AM05 gives Mn2SnS4 (No. 65) (+0.75% shear strain between [010] and [100]) a total magnetic moment per atom of 0.00 Bohr magnetons per atom. HSE06 hybrid DFT predicts that CuNi2Co3 (No. 123) (on the lattice of PtNi2Co3) (remark: doubtful: the cell isn't fully relaxed) has a total magnetic moment per atom of 1.30 Bohr magnetons per atom. r2SCAN meta-GGA predicts that CoPt3Ni4 (No. 123) has a total magnetic moment per atom of 0.79 Bohr magnetons per atom. DFT-LDA predicts that TiAu2 (No. 139) has a total magnetic moment per atom of 0.07 Bohr magnetons per atom. optPBE-vdW gives Ti3Zn2Cd (No. 65) a total magnetic moment per atom of 0.34 Bohr magnetons per atom. WC gives LiSrCuF6 (No. 149) (+1.5% uniaxial strain along [1-100]) a total magnetic moment per atom of 0.22 Bohr magnetons per atom. r2SCAN meta-GGA predicts that EuSi2 (No. 191) (remark: not the ground state) has a total magnetic moment per atom of 2.29 Bohr magnetons per atom. HSE06 hybrid DFT gives ZrCo3B (No. 221) (on the lattice of ZrRh3B) a total magnetic moment per atom of 0.90 Bohr magnetons per atom. PBEsol+SOC gives Ti2PdAu (No. 225) (on the lattice of Sc2PdAu) a total magnetic moment per atom of 0.43 Bohr magnetons per atom. HSE06 hybrid DFT predicts that Ti3Cr2Si2C7 (R3m) has a total magnetic moment per atom of 0.29 Bohr magnetons per atom. DFT-LDA predicts that Co2RuSi2 (No. 139) (+2% biaxial strain in the (001) plane, other dimensions held) has a total magnetic moment per atom of 0.07 Bohr magnetons per atom. PBEsol+SOC gives wurtz-stannite MnCu2SiS4 a total magnetic moment per atom of 0.62 Bohr magnetons per atom. optB86b-vdW predicts that NiAs-type CrTe has a total magnetic moment per atom of 1.82 Bohr magnetons per atom. In experiments on CrTe (P63/mmc), the saturation moment per atom is 1.25 μB (0 K). DFT-LDA predicts that B2 CoFe (Pm-3m) has a total magnetic moment per atom of 2.17 Bohr magnetons per atom. When it is measured, the saturation moment per atom is 2.5 μB (ordered CsCl type, 298 K, atomically ordered, approximate value). r2SCAN meta-GGA predicts that CoRh2Ir (No. 119) has a total magnetic moment per atom of 0.69 Bohr magnetons per atom. PBEsol+D3 predicts that GdCuO2 (P63/mmc) (-3% biaxial strain in the (0001) plane) has a total magnetic moment per atom of 1.75 Bohr magnetons per atom. OFR2 gives Co2Pt2NiAl (No. 99) a total magnetic moment per atom of 0.53 Bohr magnetons per atom. HSE06 hybrid DFT predicts that La2FeZnO6 (No. 148) has a total magnetic moment per atom of 0.20 Bohr magnetons per atom. r2SCAN meta-GGA predicts that CrRh4CuGa2 (No. 123) (at 2.5 GPa) has a total magnetic moment per atom of 0.00 Bohr magnetons per atom. DFT (PBEsol) gives TiMnRhSn (No. 216) (on the lattice of TiMnCoSn) a total magnetic moment per atom of 0.00 Bohr magnetons per atom. r²SCAN+D3(BJ) gives CaMnAs (No. 129) (on the lattice of BaMnAs) (remark: doubtful: it relaxed to a cell whose proportions differ from the given one's by over 8%) a total magnetic moment per atom of 1.35 Bohr magnetons per atom. DFT (PBEsol) gives TiCu2 (No. 227) a total magnetic moment per atom of 0.56 Bohr magnetons per atom. HSE06 hybrid DFT predicts that GdTeSe2O (No. 129) (+3.6% shear strain between [100] and [001]) has a total magnetic moment per atom of 1.40 Bohr magnetons per atom. r²SCAN+rVV10 gives CsCl-type CoSi (Pm-3m) a total magnetic moment per atom of 0.46 Bohr magnetons per atom.